Simulation summary

At the DFT (PBEsol) level, Sr₆AsP₂At₃ (space group C2/m) (C2/m ordering, 33% unlike pairs) shows a total energy minus that of the C2/m configuration in which 67% of pairs are unlike of 0.352 meV/atom.
According to RPA@r2SCAN, HfSiGe₂O₈ (space group P1̄) (P1̄ ordering, 67% unlike pairs) has a total energy minus that of the C2/m configuration in which 67% of pairs are unlike of 17.82 meV/atom.
According to hybrid DFT (HSE06), HfZn₃AlGa₂ (space group P1) (remark: doubtful: it includes the strain energy of another functional's geometry) has a total energy minus that of the C2/m configuration in which 67% of pairs are unlike of 1.877 meV/atom.